| Compound | System | Method | Remark | E_B(In 3d5/2) (adsorbate-free surface E_vac = 0, calibrated to one experimental line) [eV] |
|---|---|---|---|---|
| hydroxylated bixbyite In2O3(111), with 3.4 bridging OH per nm² | surface In atom (bonded to 5 O, and to O of the adsorbate; 1.4 Å below the adsorbate-free surface's top heavy atom) beside reacted acetylacetone (enol) (split into C5H7O2 (on In) and H (on O)), coverage 0.56 per nm² | PBEsol ΔSCF on r2SCAN+rVV10 geometries | its calibration, in a metal, may not carry over; other products may be lower | 448.31 |
| (2×1)-reconstructed Si0.5Ge0.5(100) with each dimer atom capped by a single Cl | In atom (in CH3In; bonded to C, and to Cl and Si of the surface) of reacted InMe3 (split into CH3ClIn (with Cl from the slab, on Si) and C2H6 (with no bond to the surface)), coverage 0.82 per nm² | HSE06 ΔSCF on r2SCAN+rVV10 geometries | its lab check passed, but had no case like this; one random arrangement of the alloy; its calibration, in a metal, may not carry over; other products may be lower | 450.32 |
| hydroxylated rutile SnO2(110) with terminal OH groups at 4.7 per nm² and bridging OH groups at 4.7 per nm² | In atom (in CH3In; bonded to C, and to 4 O of the surface) of the adsorbed product of the step O-H* + O-InMe2* → (O)2InMe* + CH4 (earlier: InMe3 binds at O-H and loses Me as CH4), coverage 0.78 per nm² | PBEsol ΔSCF on r2SCAN+rVV10 geometries | its lab check passed, but had no case like this; its calibration, in a metal, may not carry over; the product may have lower forms | 450.15 |
| clean (110) surface of In0.5Ga0.5As | surface In atom (bonded to 3 As, and to N of the adsorbate; 0.4 Å below the adsorbate-free surface's top heavy atom) beside intact adsorbed SiMe2(NMe2)2, coverage 0.69 per nm² | r2SCAN ΔSCF on r2SCAN+rVV10 geometries | its lab check passed, but had no case like this; the alloy is an ordered stand-in; its calibration, in a metal, may not carry over | 449.13 |
| bare InP(110) | surface In atom (bonded to 3 P, and to O of the adsorbate; 0.4 Å below the adsorbate-free surface's top heavy atom) beside intact adsorbed RuO4, coverage 0.68 per nm² | HSE06 ΔSCF on r2SCAN+rVV10 geometries | its lab check passed, but had no case like this; partly dissociated, with a bond stretched by over 18%; its calibration, in a metal, may not carry over; at best metastable, as a reacted form is lower | 449.00 |